First-principles data

tetragonal NaLi2AgI4 (I-42m, tetragonal) (uniaxial strain ∥ [110]: -4.5%) was studied in r²SCAN (remark: without LO-TO splitting), where its top zone-centre optical mode equals 289 cm^-1.